[PBEsol] Sc3AgIn2(10-10) surface (No. 164), thickness t = 4.3 Å: surface energy σ = 1.33 J m⁻²
[r²SCAN+rVV10] NaCaCoH6 (F-43m), neutral Na vacancy, 36-atom cell, from the pure elements (remark: doubtful: it includes the strain energy of another functional's geometry): energy of formation = 3.84 eV
[MS-PBEl] SrPt2CuGa (I-4m2), (100) surface, 8.3 Å film: work function Φ = 3.50 eV
[r²SCAN] Nb5WMn4 (P4/mmm), (101) surface, 6.0 Å film (remark: doubtful: the cells may be in different spin or electronic states, so their differences needn't come from the stated change): work function Φ = 3.96 eV
[HSE03] Sc5GeSe5(100) surface (No. 12), thickness t = 5.7 Å: mean density of states in a window of roughly ±0.2 eV centred on EF = 0.259 states/eV per atom
[HSE06] KSnH (No. 11): theoretical lowest direct bandgap = 0.866 eV
[r²SCAN+rVV10] W2MoSe2Te4 (No. 187), neutral Se_Mo, 36-atom simulation cell, with respect to the elemental phases: energy of formation = 4.36 eV
[HSE06] NiSeS5F2 (No. 1) (remark: doubtful: it includes the strain energy of another functional's geometry): formation energy referenced to the P-1 phases of NiS6F2 and NiSe6F2 = -0.061 meV atom⁻¹
[HSE06+D3] As2S2Se (No. 14): average layer spacing d_avg = 4.558 Å
[r²SCAN] TiMnRuAl (No. 216), Co_Mn, 1 out of 8 (remark: doubtful): mean density of states in a window of roughly ±0.4 eV centred on EF = 0.675 states/eV per atom, spin polarization P close to the Fermi level = -44.33 %, net spin magnetic moment per cell = 16.41 μ_B, max. atomic spin moment ms = 3.340 μ_B
[HSE06] Fe6Pd3PtNi4 (No. 1) (remark: doubtful: the cells may be in different spin or electronic states, so their differences needn't come from the stated change): magnetic moment = 1.68 μB/atom
[r²SCAN] Mg2Rh4SnGe (No. 123), neutral C_i, 32 atoms per supercell: largest displacement of a host atom = 0.551 Å
[r²SCAN] TiWCu(100) surface (No. 129), thickness t = 7.8 Å: work function Φ = 3.85 eV
[r²SCAN] Ba3Ge4(010) surface (No. 71), thickness t = 10.0 Å: theoretical Eg = 0.00 eV
[WC] HfZrAg2(110) surface (No. 99), thickness t = 4.8 Å (remark: doubtful: it includes the strain energy of another functional's geometry): surface energy σ = 1.79 J m⁻²
[HSE06] Sr3Ru4Sn4 (No. 217): Hill-averaged Poisson ratio = 0.303
[r²SCAN] CsRb3Ca2H8 (No. 38): volume = 21.8 Å³ per atom
[r²SCAN] Hg3Se2Te(010) surface (No. 9), thickness t = 6.7 Å: average distance from each atom to its closest neighbor = 2.656 Å, separation of the film's two opposite outermost atomic planes = 5.084 Å, shortest interatomic distance d_min = 2.618 Å
[v2-sregTM] Ru3Pt5Al8 (Pm-3m): theoretical Eg = 0.00 eV
[r²SCAN] Mo2RhPt (Pmm2): mean density of states in a window of roughly ±0.4 eV centred on EF = 0.600 states/eV per atom
[PBEsol+D3] CdZn2SeTe2(100) surface (No. 119), thickness t = 4.3 Å: ionization potential = 5.28 eV
[r²SCAN] MgB2F8 (No. 12): theoretical Eg = 9.30 eV
[PBEsol] MgCuAs (No. 156): bulk modulus B = 63 GPa
[PBEsol] SrLa3MgIn3 (R3m): ΔHf = -0.41 eV per atom